Simulation summary

Li2Mn3Co3NiGe3 [Imm2] by DFT-r2SCAN -> shear modulus G 75 GPa, Young's modulus E 189 GPa
VC [P63/mmc] by r2SCAN+rVV10 -> mass per unit volume 5.85 g/cc, energy above the lowest-energy combination of other phases 65 meV atom⁻¹, cohesive energy of the solid 6.88 eV atom⁻¹, density of states at the Fermi level 0.44 per eV per atom; vs measured: VC (Fm-3m): density = 5.8 g/cm³; VC (cubic, Fm-3m): cohesive energy = 6.9 eV per atom (atomization energy from thermochemical data at 298 K)
LiMnCuAl [F-43m] by DFT-r2SCAN -> ΔE_f -0.20 eV atom⁻¹
Cu9Al3Ge [P-42m] by DFT-r2SCAN -> mass per unit volume 7.45 g/cc, energy above the lowest-energy combination of other phases 37 meV atom⁻¹, cohesive energy of the solid 3.97 eV atom⁻¹, density of states at the Fermi level 0.20 per eV per atom
Sc3Hf4Ir4Pt3Sb7 [Imm2] by DFT-r2SCAN -> cell volume per atom 21.1 Å³/atom
CsGe2Br5 [P1], (2-21) surface by r2SCAN+rVV10 (remark: perhaps lowered by a distortion) -> surface energy per unit area 0.23 J m⁻²
NbAu4 [I4/mmm] by DFT-r2SCAN -> √⟨v_F²⟩ 7.42 10⁵ m/s, plasma energy along the a direction 6.61 eV, b-axis plasma energy ħω_p 6.61 eV, c-axis plasma frequency 5.03 eV
LaSi3N5 [P212121] by DFT-r2SCAN -> shear modulus G 102 GPa, Young's modulus E 257 GPa; vs measured: Young's modulus = 246 GPa (ceramic)
TiSn5O3 [P21] by DFT-r2SCAN -> B_0 46 GPa
ZnBe2O3 [Imm2], temperature: 300 by DFT-HSE06 -> largest principal value of the lattice thermal conductivity tensor at 300 K (HSE06, phonon BTE) 53.84 W m⁻¹ K⁻¹, HSE06-BTE average κ_lat at 300 K with no isotope scattering 44.84 W m⁻¹ K⁻¹, fractional four-phonon scattering rate Γ_4/Γ_tot of heat-carrying phonons at 300 K from the HSE06 Boltzmann transport equation (BTE) 3.4 %, cutoff MFP giving half of the total lattice thermal conductivity at 300 K by the BTE with the HSE06 hybrid functional 143.3 nm, κ_ph(300 K) along a from HSE06 Boltzmann transport calculations 53.84 W m⁻¹ K⁻¹, lattice thermal conductivity along the b axis at 300 K from the Boltzmann transport equation with HSE06 36.52 W m⁻¹ K⁻¹
MoO3 [R3c], gap: HSE06 by Meep, on r2SCAN+U with the gap of HSE06 -> mask ΔBF between two pitches 9.6 nm, photomask dense-line image contrast 93.8 %
Sc5Pt2Au3PbSn2Bi2 [Imm2] by AMSET without the carriers' screening of phonons (r2SCAN's bands fitted to HSE06's, with spin-orbit coupling) -> hole mobility at 300 K (AMSET) 758 cm²/Vs, p-type PF_max (AMSET, 300 K) 62.3 μW/(cm K²), S (AMSET, p = 10¹⁹ cm⁻³, T = 300 K) 286 μV K⁻¹, peak p-type ZT at 300 K with an assumed lattice thermal conductivity 1.05, AMSET hole mobility along the second-best axis at 300 K 770 cm²/Vs, 1/τ_POP (holes, pure crystal, 300 K) 5.3 per ps
Y5Mg4In17Sn4N30 [P3], temperature: 300, grain: 50 by Boltzmann equation in r2SCAN -> directionally averaged lattice thermal conductivity κ_L at 300 K from the r2SCAN phonon BTE 19.49 W m⁻¹ K⁻¹, 300 K lattice thermal conductivity (LTC) in the lowest-κ direction from r2SCAN Boltzmann transport calculations 15.94 W m⁻¹ K⁻¹, max/min LTC anisotropy at 300 K (DFT-r2SCAN + BTE) 1.33, ⟨Γ/ω⟩ (phonon BTE, r2SCAN, 300 K) 0.40 %, isotropically averaged lattice contribution to the thermal conductivity for a crystallite size of 50 nm at 300 K (DFT, r2SCAN) 5.5 W m⁻¹ K⁻¹
BN [P42/mcm] by HSEsol -> magnetic moment per atom 0.00 μB per atom
GaPSe4 [P-42c] by r2SCAN+rVV10 -> calculated bandgap 1.68 eV
ZrRhIn [P-62m] by DFT-r2SCAN -> B_0 134 GPa
TlNbO2F2 [P31m] by DD-RSH-CAM with spin-orbit coupling -> calculated excess of the smallest direct bandgap over the fundamental bandgap at the DD-RSH-CAM level 0.39 eV
Mg3Al2Sb4 [P-3m1] by DFT-HSE06 -> mass per unit volume 4.01 g/cc, energy above the lowest-energy combination of other phases 191 meV atom⁻¹
CaMg5Ta2O2N6 [Pc] by DFT-PBEsol -> e_33,max 5.77 C m⁻², highest longitudinal piezoelectric charge constant 60.7 pC/N, g_33,max 117.4 mV m/N, highest piezoelectric charge constant in shear 115.7 pC/N, piezoelectric d coefficient for hydrostatic loading 12.6 pC/N, maximum thickness-extensional electromechanical coupling k_t² 34.2 %
Cs6AuCd [Amm2], (113) surface by r2SCAN+rVV10 -> surface energy per unit area 0.14 J m⁻²
CdAsP [P4122] by DFT-HSE06 -> calculated E_g (direct) 1.17 eV
W2PN [P-6m2], (20-23) surface by DFT-r2SCAN -> surface energy per unit area 1.67 J m⁻²
C15 ZrV2 [Fd-3m], non-spin-polarized by DFT-r2SCAN -> ΔE_f 0.09 eV atom⁻¹
hexagonal antiperovskite Ba3BiN by r2SCAN+rVV10 -> B_0 29 GPa